First-principles data

With DD-PBE0 on HSE06 geometries, we obtain for the Ta_Hf-C_O complex in baddeleyite-type HfO2 (charge -2, spin 1/2, on the O site with 4 Hf at a mean 2.20 Å, about C1 symmetry, nucleus: Hf with 6 O at 2.08 to 2.30 Å and 1 C at 2.15 Å, 3.9 Å from the atom with the most spin) (remark: hardly checked against measurements for such a metal; the isotropic part lacks core polarization) an isotropic hyperfine coupling constant of ¹⁷⁷Hf of 11.8 MHz and a dipolar ¹⁷⁷Hf hyperfine coupling constant T (A∥ = a_iso + 2T) of 0.97 MHz.